When Ta substituting for Hf (site 1 of 2) in Hf2Si3C5 (Cm) (1 in 6) is calculated with LAK, the net μ_spin per cell is 1 Bohr magnetons and the largest atomic spin magnetic moment is 0.170 Bohr magnetons.
When a sheet of MnOF (Pnma) (1 layer) is calculated with PBE+U, the net spin moment is 1.33 Bohr magnetons per atom.